Simulation summary

According to HSE06 on r2SCAN geometries, a Zn atom (bonded to 4 O; 3.81 Å from the defect) at an O vacancy holding two H (charge +2; as one H on metal and a hydroxyl; the missing O was bonded to 1 In, 1 Ga and 2 Zn; nearest metals Ga at 1.8 Å, In at 2.1 Å, Zn at 2.4 Å, Zn at 2.5 Å and In at 3.5 Å) in amorphous InGaZnO4 (cooled at 270 K/ps) (remark: such values missed their lab check; a learned potential made the glass) has a ⁶⁷Zn quadrupolar coupling constant C_Q of 26.6 MHz.